Computed values

With r2SCAN ΔSCF on r2SCAN+rVV10 geometries, we obtain for a Ti atom (bonded to 4 Br, and to 2 O of the surface) of intact adsorbed TiBr4 on OH-terminated amorphous Al2O3 (7.2 OH nm⁻²) (at a coverage of 0.90/nm²) (remark: its lab check passed, but had no case like this; one small patch, and a learned potential made the glass; the surface is metastable, as it has a lower form; partly dissociated, with a bond stretched by over 18%; its calibration, in a metal, may not carry over; a bond of the surface opens; less sure, as electrons probably drifted into a level that the hole pulls down; less sure for a transition metal in a compound) a Ti 2p3/2 BE (vs. E_vac of the adsorbate-free surface, one-point calibration to experiment) of 462.63 eV. Calculations on a substitutional Au impurity at the Hf site (Au_Hf) in monoclinic hafnium dioxide in No. 14 (overall spin moment 1 μB when the defect charge is -2, 0 μB when it is -3) with DD-r2SCAN (remark: it has rearranged away from the named sites) yield an E(-2/-3) - E_VBM of 4.08 eV and an E_CBM - E(-2/-3) of 2.50 eV. Calculations on YPb2 in Cmcm (r2SCAN structure, axes c < a < b) with LAK yield a resistivity–mean free path product for transport along a, constant-λ approximation of 17.2 ×10⁻¹⁶ Ω m², a product of bulk resistivity and electron mean free path for current along b, with constant mean free path of 20.2 ×10⁻¹⁶ Ω m², a c-axis ρ₀λ figure of merit in the constant-mean-free-path approximation of 11.6 ×10⁻¹⁶ Ω m² and a ρλ (constant λ, from direction-averaged σ) of 15.5 ×10⁻¹⁶ Ω m². With B2GP-PLYP-D3(BJ)//ωB97X-D3(BJ), we obtain for the electron-induced loss of a singly charged fluorine cation from gas-phase SOF4 leaving neutral SOF3 and 2 free electrons (remark: not checked against measurements) a thermodynamic energy threshold E_thr at 0 K of 20.94 eV. Calculations on Ce-alloyed polar Pca2₁ Hf0.5Zr0.5O2 with Ce on 6.25% of cation sites ((001) film, -3% biaxial strain, Hf15Zr15Ce2O64 SQS cell, single domain, axis 1 = long axis, axis 3 ∥ P (fluorite reference)) with DFT-PBEsol (remark: not checked against measurements; functionals disagree widely) yield a substrate-clamped piezoelectric constant d33,f in the out-of-plane direction of -1.41 pm/V. With PBE0-D3(BJ)//ωB97X-D3(BJ), we obtain for dissociative electron attachment to gas-phase MoCl2(CO)3 yielding MoCl(CO)3⁻ + Cl (remark: not checked against measurements; a ground state's spin is unsure) a thermodynamic energy threshold E_thr at 0 K of -0.40 eV. With r2SCAN with semicore states, we obtain for an O atom (bonded to 1 In, 1 Ga and 2 Zn at 1.98 to 2.07 Å) in non-crystalline In–Ga–Zn oxide with [In]:[Ga]:[Zn] = 1:3:2 (quenched, defect-free, sample ID 7) (remark: such values missed their lab check; a learned potential made the glass; the sign means little, as η is near 1) a ¹⁷O quadrupole coupling constant (C_Q) of -1.83 MHz. Calculations on a Ga atom (with a share of the trapped electrons; neighbours O at 1.89, 1.93 and 1.94 Å; nearest metal Zn at 2.82 Å; 1.9 Å from the defect) at an O vacancy (charge 0; the missing O was bonded to 2 In, 1 Ga and 1 Zn; nearest metals Zn at 1.8 Å, Ga at 1.9 Å, In at 2.6 Å, In at 2.6 Å and Ga at 3.3 Å) in low-density a-InGaZnO4 (ρ = 4.75 g/cm³) with DFT-r2SCAN (remark: not checked against measurements; a learned potential made the glass; with the core hole its sign may differ) yield a ΔEB(Ga 1s, initial state) with respect to the pristine-film Ga average of -0.09 eV and a Ga 1s binding energy shift in the initial-state approximation, relative to the same atom without the defect of -0.15 eV. Calculations on an O atom (bonded to S) of intact adsorbed SO2 on bare Ir(111) (coverage 0.98 per nm²) with r2SCAN on r2SCAN+rVV10 geometries yield a ground-state partial charge on O from Bader analysis of -1.20 e, a Bader charge on O in the core-hole state, including the charge of the hole of -0.76 e and an adsorbate's uptake of Bader electrons in response to core ionisation (overstates the charge transfer) of 0.81. With DFT-r2SCAN, we obtain for B/Lu co-substituted wurtzite AlN with cation-site fractions of 4.17% B and 4.17% Lu (fully relaxed, single Al44B2Lu2N48 SQS) (remark: the same calculation in r2SCAN+rVV10 missed its lab check) a k_t² of 6.5 %. Calculations on the reaction BCl3(g) → BCl2* + Cl* (dissociative adsorption; the two halves go to neighbouring atoms of two dimers in one row) at whichever two nearby dimer atoms give the lowest path (bare Ge and bare Ge) on unpassivated, adsorbate-free Ge(001) surface, 2×1 (in-plane supercell area 2.56 nm²) with HSE06-D3(BJ)//r2SCAN+rVV10 (remark: not checked against measurements) yield a pre-reaction adsorption energy, negative when bound of -1.08 eV and an energy of reaction, from isolated reactants to product of -1.37 eV. Calculations on gaseous WCl5(OH2)⁻ (triplet, anion of: aquapentachlorotungsten) with ωB97X-D3(BJ) yield a zero-point energy of 0.864 eV. Calculations on interstitial Au (Au_i) in 2H-tungsten(IV) selenide with r2SCAN+rVV10 with HSE06 band edges (remark: a lower state may be missing) yield a highest thermodynamically stable charge state of 1 e and a minimum stable charge state of -1 e. Calculations on the reaction O-H* + benzaldehyde → O-(benzaldehyde·H)* on methylated amorphous SiO2 with 2.8 Si-CH3/nm² and 1.4 OH/nm² (model of SiOCH) (1.45 nm² supercell, gas pressure 10 Pa) with transition-state theory on optB88-vdW//r2SCAN+rVV10 (remark: r2SCAN+rVV10 missed its lab check on sticking probabilities; a lower, reacted state exists; one patch of a glass that a learned potential made; the slab may have a lower form) yield an Arrhenius activation energy of the surface reaction starting from the adsorbed state at 250 °C of 1.47 eV, a base-10 logarithm of the unimolecular rate constant from the adsorbed state in s⁻¹ at 250 °C of -2.0, a log10(k_rev/s⁻¹) at 250 °C of 2.8 and a log10(r_fwd / s⁻¹) per site at 250 °C, reverse reaction neglected of -6.6. Calculations on HfCl4 adsorbed on a full inhibitor layer of 2,2,6,6-tetramethyl-3,5-heptanedione (enol) (bound by Hthd → C11H19O2* + ½ H2; 1.3 per nm²) on clean W(110) surface (in-plane cell area 1.48 nm²) with transition-state theory on rev-vdW-DF2//r2SCAN+rVV10 (remark: not checked against measurements; it binds more strongly between the inhibitors; rates may be too high at low temperature; with estimated vibrations) yield a decadic logarithm of the molecular desorption rate constant in s⁻¹ at 150 °C of 12.3. Calculations on the gas-phase electron-impact dissociative ionization e + SnFBr → SnF⁺ + Br + 2e with CCSD(T)//ωB97X-D3(BJ) (remark: not checked against measurements) yield a thermodynamic energy threshold E_thr at 0 K of 10.68 eV. Calculations on the reaction MoCl5 → MoCl4* + Cl* on disordered RuO2 layer on Ru(0001), with 3.8 OH per nm² (a model of ruthenium's native oxide) (1.57 nm² cell) with optB88-vdW//r2SCAN+rVV10 (remark: not checked against measurements; its electronic state is in doubt; one patch of a glass that a learned potential made; other bonds change too) yield a final-state energy with products adsorbed, relative to reactants at infinite separation of -2.41 eV. Calculations on the reaction Si-O + NH3 → Si-NH2 + H-O of one molecule with one Si-O bond in Si42C10O64 model of amorphous silicon oxycarbide containing 9 at.% carbon and no hydrogen (at one 1.68 Å bond selected for low transition-state and product energies, attacked Si coordinated by 3 O and 1 C, leaving O by 2 Si, Si–O–Si angle 125°) with transition-state theory on r2SCAN+rVV10 (remark: not checked against measurements; the glass is a bond-switching model; no tunnelling or back reaction) yield a lg A at 900 °C (prefactor A in s⁻¹, incl. ZPVE contribution) of 12.8. With HISS, we obtain for Si DB with Si_2O backbonding near the interface of HfO2/SiO2/Si(001) (0.5 Å into the Si from interface 4, the lower (001) face of Si against SiO2, total charge -1, reaction: Si-H + H in a bond of the channel → bare Si + H2) (remark: one path at one site in one model; the bonds that change differ from those named; the products have a lower arrangement; the same calculation in HSE06 missed its lab check) a reverse barrier of 0.81 eV and a ΔE = E_final − E_initial of 0.97 eV. With LAK, we obtain for H on O's site in a stack of amorphous HfO2 and amorphous SiO2 between TiN(001) electrodes with 1.7 more O per nm² (2.1 Å from the electrode's outer plane at interface 1 (with the amorphous HfO2), at a site bonded to 2 Hf + 1 Ti, 8.6×10¹³ per cm²) (remark: one site in one model; not checked against measurements) a defect formation energy at the electrode Fermi level, referenced to H2 and O2 molecules of 5.31 eV. With DFT-HSE06, we obtain for gadolinium-doped Hf0.5Zr0.5O2, monoclinic P21/c polymorph, 18.8% cation-site substitution, 4.69% of O sites vacant as compensation (fully relaxed, single Hf13Zr13Gd6O61 SQS) (remark: not checked against measurements) a mean electronic dielectric constant of 4.23. Calculations on the gas-phase silylation Rh(acac)(cod) + Si2H6 → Rh(SiH3)(cod) + SiH3OC(CH3)(CHC(CH3)(O)) (acac: acetylacetonate, cod: 1,5-cyclooctadiene) with PW6B95-D3(BJ)//ωB97X-D3(BJ) (remark: not checked against measurements; a far lower saddle may exist) yield a H(TS) − ΣH(isolated starting reactants) at 298 K for step 2 of 2 on the singlet path of 29.2 kJ mol⁻¹. Calculations on the aqueous cleavage of the Ge-H bond of GeH2(SiH3)-H (a cluster model of SiGe) by HF2⁻ (3 further explicit waters, etchant at 1 mol/L, direct path with no adduct) with ωB97M-V/C-PCM//B3LYP-D4 (remark: this method missed its lab check) yield a Gibbs free energy of the reactant complex relative to the separated reactants at 25 °C of 38.9 kJ mol⁻¹, a ΔG‡ vs. separated reactants (Ge–F formation, Ge–H cleavage, H transfer, 25 °C) of 133.1 kJ mol⁻¹ and a Gibbs free energy of the product complex relative to the separated reactants at 25 °C of 17.5 kJ mol⁻¹. Calculations on a Si atom (in H8NSi3; bonded to 3 H and N; Si-N 1.70 Å) of reacted trisilylamine (split into H8NSi3 (on Si) and H (on Si)) on unpassivated silicon (100) in the p(2×2) tilted-dimer structure (at a coverage of 0.85/nm²) with r2SCAN on r2SCAN+rVV10 geometries (remark: other products may be lower) yield a ground-state partial charge on Si from Bader analysis of 2.70 e, a Bader charge on Si in the core-hole state, including the charge of the hole of 1.93 e and an adsorbate's uptake of Bader electrons in response to core ionisation (overstates the charge transfer) of 0.37. Calculations on the band of the antisymmetric N-H stretch of weakly hydrogen-bonded NH2 bonded to Si (one mode per cell) at the reacting site after the step N-H* + SiMe2(NMe2)2 → N-SiMe(NMe2)2* + CH4 on β-phase Si3N4 (0001) surface with areal densities of 6.0 NH2/nm² and 6.0 NH/nm² (1.5 nm² per periodic cell) with rev-vdW-DF2 (remark: the product may have lower forms) yield a mean bond length ⟨r⟩ of the stretching bonds of 1.021 Å. With PBEsol on r2SCAN+rVV10 geometries, we obtain for a vacuum-separated ZrO2 (100) slab containing 8 cation planes and constructed from the tetragonal structure (space group P42/nmc) (indexed with a = 3.6 Å, b = 3.6 Å, c = 5.2 Å, O adatoms in a peroxo configuration, 3 per 37 Å² cell on each face) (remark: not checked against measurements; it may have no barrier to the lower form; only metastable) a γ_surf (mean of both faces, relative to the crystal and free O2 at 0 K) of 1.9 J/m^2, an E_rel w.r.t. monoclinic P21/c bulk and O2(g) at 0 K of 643.0 meV per cation and an unsigned vacuum potential jump ΔV_vac between opposite faces of 0.00 eV. Calculations on the As vacancy (V_As) in gallium monoarsenide (charge +2, spin 1/2, about C3v symmetry, nucleus: As with 4 Ga at 2.45 to 2.46 Å, 6.03 Å from the atom with the most spin, mean of 6 alike) with PBEsol on HSE06 geometries (remark: this charge is never the stable one; the sign means little, as η is near 1) yield a quadrupole coupling constant e²qQ/h of ⁷⁵As of 8.83 MHz. With DFT (LDA), we obtain for Y-substituted polar orthorhombic ZrO2 with Y on 6.25% of cation sites and 1.56% of the O sites vacant to compensate it (Zr30Y2O63 SQS supercell, one configuration, matched to the polar phase's (001) plane at +3% biaxial strain, own lowest-energy orientation) (remark: not checked against measurements) a smallest of the three pseudocubic lattice parameters of 4.927 Å, a length of the middle pseudocubic axis of 5.183 Å and a longest pseudocubic lattice constant of 5.377 Å. Calculations on a dangling bond on an N atom bonded to two Si atoms close to the interface of nitrided SiO2 with Si(001) (1.9 Å into the amorphous SiO2 from interface 2, total charge 0, reaction: N-H → bare N + H on a nearby anion) with DFT-r2SCAN (remark: one path at one site in one model; not checked against measurements) yield a forward energy barrier of 3.09 eV, a reverse barrier of 0.64 eV and a ΔE = E_final − E_initial of 2.44 eV. With DFT-r2SCAN, we obtain for an O atom (bonded to 2 Ga and 1 Zn; 2.72 Å from the defect) at interstitial H (charge -1; as H on metal; nearest metals Ga at 1.5 Å, Zn at 1.7 Å, Ga at 2.9 Å, Ga at 3.3 Å and Ga at 3.4 Å) in non-crystalline In–Ga–Zn oxide with [In]:[Ga]:[Zn] = 1:4:1 (remark: not checked against measurements; a learned potential made the glass; usually not the lowest form at this charge; without the cell's charged background, about 0.2 eV higher per unit of positive charge; with the core hole its sign may differ) a ΔEB(O 1s, initial state) with respect to the pristine-film O average of -0.21 eV and an O 1s binding energy shift in the initial-state approximation, relative to the same atom without the defect of -0.32 eV. With rev-vdW-DF2, we obtain for the band of the symmetric Ru-O stretch of O bonded to three Ru (one mode per cell) at the reacting site after the step MoO2Cl2 → MoOCl2* + O* on bare Ru(0001) (1.0 nm² cell) (remark: such values missed their lab check in r2SCAN+rVV10; the product may have lower forms) a vibrational frequency in the harmonic approximation of 515 cm⁻¹. Calculations on the reaction Hf(NEtMe)4 → Hf(NEtMe)3* + NEtMe* (dissociative adsorption) on adsorbate-free (10-10) surface of wurtzite-type ZnO (in-plane supercell area 1.34 nm²) with HSE06-D3(BJ)//r2SCAN+rVV10 (remark: not checked against measurements) yield a pre-reaction adsorption energy, negative when bound of -3.97 eV and a reaction energy at the most stable site found, from separated reactants to product of -4.34 eV.